DFT results

| Crystal | Symmetry | Case | Method | Result |
|---|---|---|---|---|
| Ca2LaAlN | P4/mmm | neutral Ca vacancy, 30-atom cell | TM | D(E) averaged from about 0.4 eV below to about 0.4 eV above E_F 0.768 states/eV per atom |
| Rh2Pt | Pnma, no. 62 | neutral Rh antisite on the Pt site, 24-site supercell, μ_Rh at the Rh-rich limit | PBEsol | defect formation enthalpy ΔH_f 0.0 eV |
| ordered Ba0.5Ca0.5GaSi | P63/mmc, no. 194 | neutral missing Ca atom, 36 atoms per supercell, pure elements as reference | r2SCAN | defect formation enthalpy ΔH_f 2.7 eV |
| Ta5Nb3Ru | Imm2, no. 44 | - | r2SCAN | D(E) averaged from about 0.4 eV below to about 0.4 eV above E_F 0.979 states/eV per atom; energy of mixing ΔE_mix (reference states: Ta8Ru and Nb8Ru, both in space group I4/mmm) 6.093 meV/atom |
| SrLaRu2Ge2 | P4mm, no. 99 | substitutional Ba on the La site, sublattice concentration 1/4 | BEEF-vdW | substitution energy 0.7 eV |
| Li2MgZrS4 | P2/m, no. 10 | - | r2SCAN | effective mass of electrons 0.51 m_e |
| BaAuAl2Ge | I4mm, no. 107 | - | r2SCAN | cell parameter a 4.443 Å; c 11.38 Å; density 6.814 g cm⁻³; average nearest-neighbor distance 2.758 Å; shortest interatomic contact 2.563 Å |
| B11 TiAu | P4/nmm | Bi substituting for Au, 1 in 16 | r2SCAN | substitution energy 1.4 eV |